We ran PET-OMat-S (machine-learned potential) on RhCo in P3m1 (remark: not the ground state) and found that its compression modulus is 205 GPa. When In3AlAs4 in Pm is calculated with DFT-r2SCAN, the average volume per atom is 27 Å3/atom. When ScMo₂Cr in P2/m (biaxially strained by +1% in the (100) plane) is calculated with MACE-MPA-0 (machine-learned potential), the strain energy is 2.099 meV/atom and the average in-plane stress (tensile positive) is 2.112 GPa. When Cu₂InGaO₄ in P3̄m1 is calculated with PBE0, the calculated band-gap energy is 2.4 eV. We ran HSE06@PBE on CdSn₂GeO₄ in Cm (external pressure of 1.5 GPa) and found that its calculated minimum vertical band gap is 1.353 eV. We ran B3LYP on BaSrZr₂O₆ in P4/mmm (biaxially strained by +3.6% in the (001) plane) and found that its calculated minimum vertical band gap is 5.026 eV. When ordered Ge₀.₅Si₀.₅O₂ in Pc (uniaxial [010] strain of +1%) is calculated with HSE06@PBE, the calculated band-gap energy is 6.1 eV. We ran PET-OMAD-S (machine-learned potential) on NbMoSi₄ in Cmme and found that its lowest q = 0 optical phonon frequency ν_opt (minus sign if imaginary) is 133.6 cm-1.